r²SCAN predicts that Al2CS [I-42d] has a lattice constant a of 5.015 Å and a lattice constant c of 9.680 Å. r²SCAN predicts that Cr3NAs [I4/mcm] has a density of states within about 0.2 eV of the Fermi level of 0.668 states/eV per atom, a spin polarisation near the Fermi level of 19.04 % and a largest spin moment on one atom of 2.421 μB. PBEsol+DMFT gives magnesium at the titanium position (MgTi) in hexagonal TiCoSi [P-62m] (Mg doping level: 16.7%) a largest lasting moment of a d shell in the paramagnet of 0.160 μB and a largest instantaneous moment of a d shell of 1.613 μB. DFT-LDA predicts that orthorhombic Sr3AsSb [Pmmn] (remark: doubtful: it includes the strain energy of another functional's geometry) has a formation energy of -1.20 eV per atom.